Simulation summary

We ran r2SCAN+rVV10 shifted to the HSE06 gap on Na3USe4 (Cmmm) and found that its long-wavelength refractive index is 2.42, its high-frequency dielectric constant ε_∞ is 5.87, its 589 nm refractive index is 2.75, its static electronic birefringence is 0.329, its birefringence value (Δn) at λ = 589 nm is 0.415 and its direct absorption onset at α = 1 μm⁻¹ is 1.92 eV. We ran r2SCAN+rVV10 on K2Pa2PuSe6 (C2/m) and found that its formation energy is -1.68 eV atom⁻¹. When CaBi2Sb (P4/mmm) is calculated with r2SCAN+rVV10, the N(E_F) including spin-orbit coupling is 0.44 per eV per atom. We ran DFT-r2SCAN on Hf6CoP2 (P-62m) and found that its nearest-neighbour bond length d(Hf–Co) is 2.52 angstrom and its nearest-neighbour bond length d(Hf–P) is 2.79 angstrom. We ran r2SCAN+rVV10 on Ba2SrGa2As4 (C2/m) and found that its bulk modulus is 43 GPa. When the 193Ir Mössbauer spectrum of Y2Ir4ZnGe3 (P-4m2) is calculated with DFT-r2SCAN, the average isomer shift relative to Ir metal is 0.23 mm/s. When AlP3N3Cl9 (Pmn2_1) is calculated with r2SCAN+rVV10, the average atomic basin volume of aluminum from Bader analysis is 4.4 Å³, the average atomic basin volume of phosphorus from Bader analysis is 4.5 Å³, the average atomic basin volume of nitrogen from Bader analysis is 18.1 Å³ and the average atomic basin volume of chlorine from Bader analysis is 32.6 Å³. We ran DFT-r2SCAN on Y2ZnPtO6 (P2_1/c) and found that its electron mass parallel to the b-axis is 1.3 m0, its electron mass 9° off the ab-plane normal is 2.0 m0 and its electron effective mass along a direction 9° from [100] is 2.9 m0. When MgCdP2O7 (C2) is calculated with DFT-r2SCAN, the nearest-neighbour bond length d(P–O) is 1.51 angstrom, the nearest-neighbour bond length d(Mg–O) is 2.06 angstrom and the nearest-neighbour bond length d(Cd–O) is 2.20 angstrom. We ran DFT-r2SCAN on Ba2PdZn3 (Fmmm) and found that its real part of the dielectric constant at a wavelength of 633 nm is -11 and its imaginary part of the dielectric constant at a wavelength of 633 nm is 11. We ran r2SCAN+U on Sr3Mn2ScO9 (P-3m1) and found that its maximum ρλ over the transport axes is 56.0 ×10⁻¹⁶ Ω m² and its degree of spin polarization of the current is -100 %. We ran DFT-r2SCAN on La2ReO5 (I4/m) and found that its modulus of rigidity (G) is 60.9 GPa, its Young's modulus E is 160 GPa, its Poisson's ratio (μ) is 0.32, its volumetric mass density is 7.49 g cm⁻³, its K is 145 GPa and its universal anisotropy is 0.28. When Hf6IrGa2 (P-62m) is calculated with DFT-r2SCAN, the N(E_F) including spin-orbit coupling is 0.95 per eV per atom. We ran r2SCAN+rVV10 on CaZnSb2 (I4/mmm) and found that its main component V_zz of the EFG tensor at Ca is 0.55 ×10²¹ V/m², its EFG asymmetry parameter η at the Ca site is 0.00, its unsigned quadrupole coupling constant (QCC) of Ca is 0.546 MHz, its highest Ca NQR frequency is 0.117 MHz, its main component V_zz of the EFG tensor at Zn is -1.28 ×10²¹ V/m² and its EFG asymmetry parameter η at the Zn site is 0.00. When Th2Fe17 (R-3m) is calculated with DFT-r2SCAN, the magnitude of the Th spin magnetic moment with spin-orbit coupling is 0.43 μ_B and the net spin moment with SOC is 42.83 μB per formula unit. When MgHfIrGa (F-43m) is calculated with DFT-r2SCAN, the ε_2 at 0.5 eV excluding the intraband (Drude) term is 15, the ε_2 at 0.75 eV excluding the intraband (Drude) term is 47, the ε_2 at 1 eV excluding the intraband (Drude) term is 32, the ε_2 at 1.25 eV excluding the intraband (Drude) term is 45, the ε_2 at 1.5 eV excluding the intraband (Drude) term is 22 and the ε_2 at 2 eV excluding the intraband (Drude) term is 15.